Relaxed structures from a DFT study of SiCl4 adsorbed on Si-terminated CoSi2(111) precovered with 0.7 iPr-dad per nm²

They can include metastable forms and reference structures, such as a clean host or a free molecule. Learned potentials proposed many of the starting structures, and made any amorphous part.

A slab (C8Cl4Co48H16N2Si97), relaxed in rev-vdW-DF2 with the first 72 atoms held:
175
Lattice="13.1029 0 0 -6.5515 11.3475 0 0 0 30" pbc="T T F"
Si 4.368 0 6
Si 10.919 0 6
Si 1.092 1.891 6
Si 7.643 1.891 6
Si -2.184 3.783 6
Si 4.368 3.783 6
Si 1.092 5.674 6
Si 7.643 5.674 6
Si -2.184 7.565 6
Si 4.368 7.565 6
Si -5.46 9.456 6
Si 1.092 9.456 6
Co 2.184 0 6.772
Co 8.735 0 6.772
Co -1.092 1.891 6.772
Co 5.46 1.891 6.772
Co 2.184 3.783 6.772
Co 8.735 3.783 6.772
Co -1.092 5.674 6.772
Co 5.459 5.674 6.772
Co -4.368 7.565 6.772
Co 2.184 7.565 6.772
Co -1.092 9.456 6.772
Co 5.459 9.456 6.772
Si 0 0 7.544
Si 6.551 0 7.544
Si 3.276 1.891 7.544
Si 9.827 1.891 7.544
Si 0 3.783 7.544
Si 6.551 3.783 7.544
Si -3.276 5.674 7.544
Si 3.276 5.674 7.544
Si 0 7.565 7.544
Si 6.551 7.565 7.544
Si -3.276 9.456 7.544
Si 3.276 9.456 7.544
Si 2.184 0 9.088
Si 8.735 0 9.088
Si -1.092 1.891 9.088
Si 5.46 1.891 9.088
Si 2.184 3.783 9.088
Si 8.735 3.783 9.088
Si -1.092 5.674 9.088
Si 5.459 5.674 9.088
Si -4.368 7.565 9.088
Si 2.184 7.565 9.088
Si -1.092 9.456 9.088
Si 5.459 9.456 9.088
Co 0 0 9.861
Co 6.551 0 9.861
Co 3.276 1.891 9.861
Co 9.827 1.891 9.861
Co 0 3.783 9.861
Co 6.551 3.783 9.861
Co -3.276 5.674 9.861
Co 3.276 5.674 9.861
Co 0 7.565 9.861
Co 6.551 7.565 9.861
Co -3.276 9.456 9.861
Co 3.276 9.456 9.861
Si 4.368 0 10.633
Si 10.919 0 10.633
Si 1.092 1.891 10.633
Si 7.643 1.891 10.633
Si -2.184 3.783 10.633
Si 4.368 3.783 10.633
Si 1.092 5.674 10.633
Si 7.643 5.674 10.633
Si -2.184 7.565 10.633
Si 4.368 7.565 10.633
Si -5.46 9.456 10.633
Si 1.092 9.456 10.633
Si 13.086 0.002 12.188
Si 3.271 1.889 12.18
Si 9.826 1.884 12.183
Si 0.011 3.805 12.184
Si 6.562 3.762 12.187
Si 3.273 5.67 12.183
Si 9.824 5.672 12.178
Si 0.015 7.58 12.185
Si 6.53 7.562 12.186
Si -3.28 9.456 12.179
Si 3.27 9.454 12.181
Si 0.015 11.33 12.188
Co 1.086 1.899 12.929
Co -2.182 3.782 12.916
Co 4.37 3.775 12.923
Co 7.639 5.673 12.928
Co -2.183 7.564 12.921
Co 7.638 9.454 12.924
Co -2.183 11.346 12.918
Co 7.658 1.864 12.959
Co 1.108 5.7 12.968
Co 4.338 7.56 12.955
Co 1.117 9.457 13.005
Co 4.342 11.343 12.959
Si 2.178 -0.001 13.696
Si 5.463 1.879 13.703
Si 12.007 1.895 13.704
Si 2.187 3.785 13.711
Si 8.737 3.779 13.704
Si -1.088 5.68 13.691
Si 5.456 5.662 13.699
Si 8.726 7.565 13.703
Si -1.093 9.454 13.688
Si 5.451 9.452 13.702
Si 8.737 -0.001 13.814
Si 2.187 7.57 13.824
Si 4.351 0.003 15.222
Si 1.094 1.894 15.238
Si -2.187 3.797 15.217
Si 4.375 3.77 15.225
Si 7.648 5.682 15.237
Si -2.234 7.561 15.216
Si -5.451 9.453 15.234
Si 7.655 1.874 15.275
Si 1.093 5.689 15.282
Si 4.368 7.534 15.262
Si 1.115 9.456 15.319
Si 4.368 11.337 15.27
Co 2.187 0.001 15.998
Co 5.455 1.894 16.006
Co 12.007 1.887 16.001
Co 2.182 3.781 16.012
Co 8.723 3.795 16.003
Co -1.104 5.673 15.983
Co 5.477 5.66 15.998
Co 8.724 7.567 16.015
Co -1.095 9.443 15.967
Co 5.47 9.445 15.995
Co 8.749 0.016 16.211
Co 2.206 7.581 16.238
Si 9.855 1.988 16.649
Si 6.469 0.008 16.654
Si 3.276 1.89 16.694
Si -0.016 3.773 16.67
Si 6.547 3.781 16.7
Si 3.338 5.609 16.655
Si -3.276 5.673 16.696
Si -0.1 7.545 16.669
Si 6.551 7.563 16.701
Si 3.385 9.41 16.744
Si -3.268 9.461 16.679
Si -6.532 11.344 16.654
N 1.069 7.654 18.08
N 2.748 10.367 18.143
H 1.231 5.591 18.344
H 11.081 0.084 18.37
C 0.866 8.862 18.82
C 1.58 9.999 18.843
C 1.161 6.465 19.011
C 3.752 11.041 19.047
H 9.082 1.511 19.206
H 3.321 6.693 19.235
H -1.004 6.324 19.264
H -0.031 8.864 19.449
H 4.87 9.205 19.402
H 1.189 10.784 19.496
C 9.721 0.868 19.832
C -0.089 6.288 19.875
C 2.425 6.547 19.859
Cl 4.181 0.281 19.971
Cl 1.048 1.434 19.984
Cl -4.926 9.495 19.985
C 4.387 10.01 19.977
H 10.551 1.486 20.204
H -0.047 5.297 20.353
H 2.552 5.612 20.424
H 2.364 7.38 20.576
H 3.632 9.567 20.646
H 5.155 10.494 20.598
Si -4.265 11.301 20.648
H 9.137 0.537 20.704
H -0.156 7.038 20.676
Cl -4.262 11.31 22.689

A slab (C8Cl4Co48H16N2Si97), relaxed in rev-vdW-DF2 with the first 72 atoms held:
175
Lattice="13.1029 0 0 -6.5515 11.3475 0 0 0 30" pbc="T T F"
Si 4.368 0 6
Si 10.919 0 6
Si 1.092 1.891 6
Si 7.643 1.891 6
Si -2.184 3.783 6
Si 4.368 3.783 6
Si 1.092 5.674 6
Si 7.643 5.674 6
Si -2.184 7.565 6
Si 4.368 7.565 6
Si -5.46 9.456 6
Si 1.092 9.456 6
Co 2.184 0 6.772
Co 8.735 0 6.772
Co -1.092 1.891 6.772
Co 5.46 1.891 6.772
Co 2.184 3.783 6.772
Co 8.735 3.783 6.772
Co -1.092 5.674 6.772
Co 5.459 5.674 6.772
Co -4.368 7.565 6.772
Co 2.184 7.565 6.772
Co -1.092 9.456 6.772
Co 5.459 9.456 6.772
Si 0 0 7.544
Si 6.551 0 7.544
Si 3.276 1.891 7.544
Si 9.827 1.891 7.544
Si 0 3.783 7.544
Si 6.551 3.783 7.544
Si -3.276 5.674 7.544
Si 3.276 5.674 7.544
Si 0 7.565 7.544
Si 6.551 7.565 7.544
Si -3.276 9.456 7.544
Si 3.276 9.456 7.544
Si 2.184 0 9.088
Si 8.735 0 9.088
Si -1.092 1.891 9.088
Si 5.46 1.891 9.088
Si 2.184 3.783 9.088
Si 8.735 3.783 9.088
Si -1.092 5.674 9.088
Si 5.459 5.674 9.088
Si -4.368 7.565 9.088
Si 2.184 7.565 9.088
Si -1.092 9.456 9.088
Si 5.459 9.456 9.088
Co 0 0 9.861
Co 6.551 0 9.861
Co 3.276 1.891 9.861
Co 9.827 1.891 9.861
Co 0 3.783 9.861
Co 6.551 3.783 9.861
Co -3.276 5.674 9.861
Co 3.276 5.674 9.861
Co 0 7.565 9.861
Co 6.551 7.565 9.861
Co -3.276 9.456 9.861
Co 3.276 9.456 9.861
Si 4.368 0 10.633
Si 10.919 0 10.633
Si 1.092 1.891 10.633
Si 7.643 1.891 10.633
Si -2.184 3.783 10.633
Si 4.368 3.783 10.633
Si 1.092 5.674 10.633
Si 7.643 5.674 10.633
Si -2.184 7.565 10.633
Si 4.368 7.565 10.633
Si -5.46 9.456 10.633
Si 1.092 9.456 10.633
Si 13.08 0.005 12.188
Si 3.252 1.893 12.186
Si 9.828 1.886 12.181
Si -0.007 3.781 12.183
Si 6.56 3.763 12.186
Si -3.266 5.66 12.188
Si 3.276 5.671 12.179
Si 0.014 7.587 12.184
Si 6.553 7.56 12.178
Si -3.276 9.452 12.18
Si 3.283 9.477 12.184
Si 0 11.345 12.182
Co 4.36 0 12.921
Co 4.37 3.78 12.929
Co 1.09 5.676 12.917
Co 7.644 5.668 12.924
Co -2.175 7.563 12.929
Co 4.367 7.566 12.923
Co 7.64 9.455 12.918
Co 10.907 0.023 13.005
Co 1.06 1.893 12.956
Co 7.654 1.863 12.956
Co 10.928 3.76 12.96
Co 1.109 9.485 12.967
Si 5.452 1.884 13.7
Si 2.179 3.784 13.702
Si 8.736 3.774 13.702
Si -1.087 5.673 13.707
Si 5.465 5.667 13.705
Si -4.366 7.56 13.697
Si 2.188 7.572 13.692
Si -1.09 9.461 13.705
Si 5.457 9.455 13.692
Si -4.381 11.345 13.696
Si 8.739 0.006 13.824
Si -1.094 1.894 13.814
Si 4.354 0.003 15.223
Si 4.373 3.793 15.238
Si 1.106 5.681 15.218
Si 7.637 5.68 15.234
Si 4.391 7.522 15.219
Si -2.182 7.568 15.238
Si -5.452 9.443 15.222
Si 10.908 0.019 15.319
Si 1.071 1.895 15.272
Si 7.617 1.877 15.263
Si 10.91 3.781 15.271
Si 1.108 9.467 15.281
Co 2.186 0 15.993
Co 5.439 1.9 16.001
Co 2.201 3.781 16.001
Co 8.72 3.788 15.994
Co -1.094 5.672 16.006
Co 5.468 5.666 16.019
Co -4.369 7.567 16
Co 2.19 7.556 15.985
Co 5.449 9.447 15.974
Co -1.091 9.457 16.001
Co 8.739 0.03 16.238
Co -1.084 1.912 16.209
Si 0.071 3.855 16.648
Si 6.464 0.021 16.655
Si 3.274 1.888 16.695
Si 9.734 1.966 16.743
Si 6.551 3.782 16.701
Si 3.274 5.675 16.696
Si 9.814 5.691 16.664
Si 0.001 7.552 16.669
Si 6.553 7.572 16.691
Si 3.307 9.362 16.676
Si -3.277 9.459 16.675
Si -6.501 11.283 16.653
N 10.878 1.895 18.144
N 2.816 10.433 18.082
H -2.159 3.97 18.348
H 0.938 9.561 18.358
C 11.142 0.702 18.847
C 3.964 10.862 18.822
C 10.972 3.11 19.036
C 1.739 9.931 19.019
H 7.412 0.57 19.244
H 0.048 2.924 19.213
H 2.679 7.976 19.273
H 8.82 3.19 19.366
H 12.018 0.755 19.5
H 4.411 10.088 19.454
C -0.828 3.178 19.831
C 2.201 8.757 19.884
C 1.199 11.076 19.868
C 9.752 3.185 19.952
Cl -2.334 7.968 20.049
Cl -5.378 9.336 19.979
Cl -2.678 11.283 20.049
H -0.693 4.208 20.193
H 1.318 8.309 20.366
H 9.789 4.114 20.54
H 0.342 10.725 20.461
H 8.522 0.1 20.56
H 9.729 2.334 20.651
H -0.841 2.516 20.71
H 2.891 9.069 20.682
Si -3.48 9.527 20.695
Cl -3.526 9.518 22.736

A slab (C8Cl4Co48H16N2Si97), relaxed in rev-vdW-DF2 with the first 72 atoms held:
175
Lattice="13.1029 0 0 -6.5515 11.3475 0 0 0 30" pbc="T T F"
Si 4.368 0 6
Si 10.919 0 6
Si 1.092 1.891 6
Si 7.643 1.891 6
Si -2.184 3.783 6
Si 4.368 3.783 6
Si 1.092 5.674 6
Si 7.643 5.674 6
Si -2.184 7.565 6
Si 4.368 7.565 6
Si -5.46 9.456 6
Si 1.092 9.456 6
Co 2.184 0 6.772
Co 8.735 0 6.772
Co -1.092 1.891 6.772
Co 5.46 1.891 6.772
Co 2.184 3.783 6.772
Co 8.735 3.783 6.772
Co -1.092 5.674 6.772
Co 5.459 5.674 6.772
Co -4.368 7.565 6.772
Co 2.184 7.565 6.772
Co -1.092 9.456 6.772
Co 5.459 9.456 6.772
Si 0 0 7.544
Si 6.551 0 7.544
Si 3.276 1.891 7.544
Si 9.827 1.891 7.544
Si 0 3.783 7.544
Si 6.551 3.783 7.544
Si -3.276 5.674 7.544
Si 3.276 5.674 7.544
Si 0 7.565 7.544
Si 6.551 7.565 7.544
Si -3.276 9.456 7.544
Si 3.276 9.456 7.544
Si 2.184 0 9.088
Si 8.735 0 9.088
Si -1.092 1.891 9.088
Si 5.46 1.891 9.088
Si 2.184 3.783 9.088
Si 8.735 3.783 9.088
Si -1.092 5.674 9.088
Si 5.459 5.674 9.088
Si -4.368 7.565 9.088
Si 2.184 7.565 9.088
Si -1.092 9.456 9.088
Si 5.459 9.456 9.088
Co 0 0 9.861
Co 6.551 0 9.861
Co 3.276 1.891 9.861
Co 9.827 1.891 9.861
Co 0 3.783 9.861
Co 6.551 3.783 9.861
Co -3.276 5.674 9.861
Co 3.276 5.674 9.861
Co 0 7.565 9.861
Co 6.551 7.565 9.861
Co -3.276 9.456 9.861
Co 3.276 9.456 9.861
Si 4.368 0 10.633
Si 10.919 0 10.633
Si 1.092 1.891 10.633
Si 7.643 1.891 10.633
Si -2.184 3.783 10.633
Si 4.368 3.783 10.633
Si 1.092 5.674 10.633
Si 7.643 5.674 10.633
Si -2.184 7.565 10.633
Si 4.368 7.565 10.633
Si -5.46 9.456 10.633
Si 1.092 9.456 10.633
Si 0.014 0.021 12.184
Si 3.283 1.911 12.184
Si 9.827 1.886 12.18
Si -0.001 3.779 12.182
Si 6.528 3.787 12.188
Si 3.277 5.668 12.181
Si 9.804 5.675 12.186
Si 0.009 7.545 12.186
Si 6.545 7.563 12.183
Si 3.285 9.442 12.188
Si -3.275 9.453 12.179
Si 0.002 11.342 12.178
Co 4.367 0.001 12.923
Co 7.64 1.889 12.918
Co 10.911 3.782 12.921
Co -2.181 7.562 12.929
Co 1.092 9.45 12.924
Co -5.461 9.458 12.917
Co 4.377 11.345 12.929
Co 1.109 1.919 12.967
Co 4.356 3.805 13.006
Co 1.102 5.645 12.956
Co 7.612 5.675 12.957
Co 4.376 7.542 12.96
Si 2.188 0.007 13.692
Si -1.09 1.895 13.705
Si 5.457 1.889 13.692
Si 8.722 3.779 13.696
Si -1.1 5.666 13.7
Si 2.184 7.556 13.702
Si 8.731 7.566 13.702
Si -1.087 9.449 13.705
Si 5.464 9.455 13.707
Si 2.186 11.341 13.697
Si 2.188 3.788 13.824
Si 5.457 5.676 13.814
Si 10.921 0.002 15.238
Si 7.652 1.877 15.222
Si 10.905 3.784 15.224
Si -2.179 7.574 15.238
Si -5.446 9.462 15.218
Si 1.085 9.461 15.234
Si -2.16 11.303 15.219
Si 1.107 1.901 15.281
Si 4.357 3.801 15.319
Si 1.064 5.657 15.263
Si 7.622 5.677 15.272
Si 4.358 7.562 15.271
Co 8.734 0.001 16
Co -1.091 1.891 16.001
Co 5.45 1.881 15.974
Co 8.738 3.781 15.993
Co -1.113 5.681 16.002
Co -4.351 7.562 16.001
Co 2.169 7.569 15.994
Co -1.084 9.447 16.019
Co 5.458 9.453 16.007
Co -4.362 11.337 15.984
Co 2.186 3.81 16.238
Co 5.467 5.694 16.209
Si 6.622 7.636 16.649
Si 6.553 0.006 16.691
Si 3.308 1.795 16.673
Si 9.826 1.893 16.675
Si 6.602 3.717 16.653
Si -0.087 3.803 16.657
Si 3.182 5.746 16.741
Si 9.825 5.67 16.695
Si 0 7.564 16.7
Si -3.277 9.456 16.695
Si 3.262 9.472 16.664
Si 6.552 11.333 16.668
N 2.818 2.863 18.082
N 4.324 5.676 18.144
H 0.942 1.988 18.358
H 4.382 7.751 18.35
C 3.966 3.294 18.821
C 4.59 4.483 18.846
C 1.744 2.355 19.019
C 4.41 6.89 19.037
H 6.589 6.715 19.223
H 2.689 0.4 19.261
H 0.861 4.338 19.256
H 2.256 6.962 19.358
H 4.414 2.521 19.453
H 5.466 4.537 19.499
C 5.709 6.962 19.837
C 2.211 1.177 19.877
C 1.205 3.494 19.876
C 3.186 6.959 19.948
Cl 10.792 0.406 20.047
Cl 7.746 1.771 19.985
Cl 10.445 3.72 20.043
H 5.838 7.992 20.203
H 1.331 0.725 20.36
H 0.351 3.138 20.47
H 3.216 7.888 20.538
H 1.978 3.865 20.566
H 3.163 6.108 20.645
H 2.903 1.486 20.674
Si 9.647 1.965 20.695
H 5.696 6.298 20.714
Cl 9.607 1.959 22.735

A slab (C8Cl4Co48H16N2Si97), relaxed in rev-vdW-DF2 with the first 72 atoms held:
175
Lattice="13.1029 0 0 -6.5515 11.3475 0 0 0 30" pbc="T T F"
Si 4.368 0 6
Si 10.919 0 6
Si 1.092 1.891 6
Si 7.643 1.891 6
Si -2.184 3.783 6
Si 4.368 3.783 6
Si 1.092 5.674 6
Si 7.643 5.674 6
Si -2.184 7.565 6
Si 4.368 7.565 6
Si -5.46 9.456 6
Si 1.092 9.456 6
Co 2.184 0 6.772
Co 8.735 0 6.772
Co -1.092 1.891 6.772
Co 5.46 1.891 6.772
Co 2.184 3.783 6.772
Co 8.735 3.783 6.772
Co -1.092 5.674 6.772
Co 5.459 5.674 6.772
Co -4.368 7.565 6.772
Co 2.184 7.565 6.772
Co -1.092 9.456 6.772
Co 5.459 9.456 6.772
Si 0 0 7.544
Si 6.551 0 7.544
Si 3.276 1.891 7.544
Si 9.827 1.891 7.544
Si 0 3.783 7.544
Si 6.551 3.783 7.544
Si -3.276 5.674 7.544
Si 3.276 5.674 7.544
Si 0 7.565 7.544
Si 6.551 7.565 7.544
Si -3.276 9.456 7.544
Si 3.276 9.456 7.544
Si 2.184 0 9.088
Si 8.735 0 9.088
Si -1.092 1.891 9.088
Si 5.46 1.891 9.088
Si 2.184 3.783 9.088
Si 8.735 3.783 9.088
Si -1.092 5.674 9.088
Si 5.459 5.674 9.088
Si -4.368 7.565 9.088
Si 2.184 7.565 9.088
Si -1.092 9.456 9.088
Si 5.459 9.456 9.088
Co 0 0 9.861
Co 6.551 0 9.861
Co 3.276 1.891 9.861
Co 9.827 1.891 9.861
Co 0 3.783 9.861
Co 6.551 3.783 9.861
Co -3.276 5.674 9.861
Co 3.276 5.674 9.861
Co 0 7.565 9.861
Co 6.551 7.565 9.861
Co -3.276 9.456 9.861
Co 3.276 9.456 9.861
Si 4.368 0 10.633
Si 10.919 0 10.633
Si 1.092 1.891 10.633
Si 7.643 1.891 10.633
Si -2.184 3.783 10.633
Si 4.368 3.783 10.633
Si 1.092 5.674 10.633
Si 7.643 5.674 10.633
Si -2.184 7.565 10.633
Si 4.368 7.565 10.633
Si -5.46 9.456 10.633
Si 1.092 9.456 10.633
Si 0.014 0.021 12.184
Si 3.283 1.911 12.184
Si 9.827 1.886 12.18
Si -0.001 3.779 12.182
Si 6.529 3.786 12.188
Si 3.277 5.667 12.181
Si 9.804 5.674 12.186
Si 0.009 7.545 12.186
Si 6.545 7.562 12.183
Si 3.285 9.442 12.188
Si -3.275 9.453 12.179
Si 0.002 11.342 12.178
Co 4.367 0 12.923
Co 7.64 1.889 12.918
Co 10.911 3.782 12.922
Co -2.181 7.561 12.929
Co 1.092 9.449 12.924
Co -5.461 9.458 12.917
Co 4.377 11.345 12.929
Co 1.109 1.919 12.967
Co 4.356 3.804 13.006
Co 1.102 5.645 12.956
Co 7.612 5.674 12.957
Co 4.376 7.542 12.96
Si 2.188 0.006 13.692
Si -1.09 1.895 13.705
Si 5.458 1.889 13.691
Si 8.722 3.779 13.696
Si -1.1 5.666 13.7
Si 2.184 7.556 13.702
Si 8.731 7.565 13.702
Si -1.087 9.448 13.705
Si 5.465 9.455 13.707
Si 2.186 11.341 13.697
Si 2.188 3.788 13.824
Si 5.457 5.675 13.814
Si 10.921 0.002 15.238
Si 7.652 1.876 15.222
Si 10.905 3.784 15.224
Si -2.179 7.573 15.238
Si -5.446 9.461 15.218
Si 1.085 9.461 15.234
Si -2.16 11.303 15.218
Si 1.107 1.901 15.281
Si 4.357 3.801 15.319
Si 1.065 5.657 15.263
Si 7.622 5.676 15.272
Si 4.358 7.562 15.271
Co 8.734 0.001 15.999
Co -1.091 1.89 16.002
Co 5.45 1.88 15.974
Co 8.738 3.781 15.994
Co -1.113 5.681 16.002
Co -4.351 7.562 16.001
Co 2.169 7.568 15.994
Co -1.084 9.447 16.019
Co 5.458 9.452 16.007
Co -4.361 11.337 15.984
Co 2.187 3.809 16.238
Co 5.467 5.693 16.209
Si 6.622 7.636 16.649
Si 6.553 0.005 16.69
Si 3.308 1.795 16.673
Si 9.826 1.892 16.676
Si 6.602 3.716 16.654
Si -0.087 3.802 16.657
Si 3.182 5.745 16.742
Si 9.826 5.669 16.696
Si 0 7.563 16.701
Si -3.277 9.456 16.695
Si 3.262 9.472 16.663
Si 6.552 11.332 16.668
N 2.818 2.863 18.082
N 4.325 5.675 18.144
H 0.942 1.987 18.357
H 4.384 7.75 18.35
C 3.965 3.294 18.822
C 4.591 4.481 18.846
C 1.744 2.354 19.019
C 4.413 6.889 19.037
H 6.593 6.713 19.219
H 2.689 0.399 19.259
H 0.861 4.336 19.256
H 2.26 6.961 19.362
H 4.413 2.52 19.453
H 5.467 4.536 19.499
C 5.713 6.961 19.835
C 2.211 1.176 19.876
C 1.204 3.492 19.876
C 3.19 6.958 19.95
Cl 10.77 0.369 20.039
Cl 7.727 1.743 19.987
Cl 10.43 3.684 20.063
H 5.844 7.99 20.2
H 1.331 0.723 20.358
H 0.35 3.136 20.469
H 3.222 7.887 20.54
H 1.976 3.862 20.567
H 3.169 6.107 20.648
H 2.902 1.484 20.674
Si 9.628 1.925 20.699
H 5.701 6.296 20.712
Cl 9.588 1.902 22.739
